DFT results

rhombohedral CsAcS2 (space group R-3m, #166) by r2SCAN meta-GGA => calculated lowest direct bandgap 3.143 eV